pristine (0001) facet of α-phase Al2O3, Cl atom (bonded to Si; one of 4 alike) of intact adsorbed Si2Cl6, 0.73 nm⁻² coverage / r²SCAN ΔSCF on r²SCAN+rVV10 geometries (remark: its lab check passed, but had no case like this; at best metastable, as a reacted form is lower) / Cl 2p3/2 XPS peak position on a binding-energy scale zeroed at the adsorbate-free surface's vacuum level and calibrated with one measured line: 206.25 eV
clean Si-Co-Si trilayer-terminated CoSi2(111), Cl atom (bonded to Ta, and to Si of the surface; one of 2 alike) of intact adsorbed TaCl5, 0.91 nm⁻² coverage / PBEsol ΔSCF on r²SCAN+rVV10 geometries (remark: its lab check passed, but had no case like this; at best metastable, as a reacted form is lower) / binding energy E_b of the chlorine 2p3/2 level with respect to the Fermi energy after calibration to one experimental line: 198.99 eV
Mo(110)-(2×1) with 0.5 ML of O in threefold hollow sites, Cl atom (bonded to Ti, and to Mo of the surface) of intact adsorbed TiCl4, 0.89 nm⁻² coverage / PBEsol ΔSCF on r²SCAN+rVV10 geometries (remark: its lab check passed, but had no case like this; partly dissociated, with a bond stretched by over 18%; at best metastable, as a reacted form is lower) / binding energy E_b of the chlorine 2p3/2 level with respect to the Fermi energy after calibration to one experimental line: 198.87 eV
Cl-terminated Si(100)-(2×1) (one Cl per dimer atom), Cl atom (bonded to Si of the surface) of reacted ClF3 (split into Cl (on Si) and 3 × F (on Si)), 0.85 nm⁻² coverage / HSE06 ΔSCF on r²SCAN+rVV10 geometries (remark: other products may be lower) / Cl 2p3/2 XPS peak position on a binding-energy scale zeroed at the adsorbate-free surface's vacuum level and calibrated with one measured line: 204.23 eV
bare InP (110) substrate, Cl atom (in ClMoO2; bonded to Mo) of the adsorbed product of the step MoO2Cl2 → MoO2Cl* + Cl*, 0.68 nm⁻² coverage / HSE06 ΔSCF on r²SCAN+rVV10 geometries (remark: its lab check passed, but had no case like this; the product may have lower forms; less sure, as electrons probably drifted into a level that the hole pulls down) / Cl 2p3/2 XPS peak position on a binding-energy scale zeroed at the adsorbate-free surface's vacuum level and calibrated with one measured line: 204.43 eV
bare RuAl (110) substrate, Cl atom (bonded to Al and 2 Ru of the surface) of reacted MoCl5 (split into Cl4Mo (on Al and Ru) and Cl (on Al and Ru)), 1.00 nm⁻² coverage / RPBE ΔSCF on r²SCAN+rVV10 geometries (remark: its lab check passed, but had no case like this; other products may be lower) / binding energy E_b of the chlorine 2p3/2 level with respect to the Fermi energy after calibration to one experimental line: 198.99 eV
bare TiN (100) substrate, Cl atom (in Cl3Si; bonded to Si) of reacted SiCl4 (split into Cl3Si (on Ti) and Cl (on Ti)), 0.86 nm⁻² coverage / r²SCAN ΔSCF on r²SCAN+rVV10 geometries (remark: its lab check passed, but had no case like this; other products may be lower; a charge-transfer final state, so the main line may lie higher) / binding energy E_b of the chlorine 2p3/2 level with respect to the Fermi energy after calibration to one experimental line: 199.78 eV
β-Si3N4(0001) with 6.0 NH2 and 6.0 NH per nm², Cl atom (bonded to Si; one of 2 alike) of intact adsorbed SiCl4, coverage 0.67 per nm² / r²SCAN ΔSCF on r²SCAN+rVV10 geometries (remark: its lab check passed, but had no case like this) / Cl 2p3/2 XPS peak position on a binding-energy scale zeroed at the adsorbate-free surface's vacuum level and calibrated with one measured line: 203.61 eV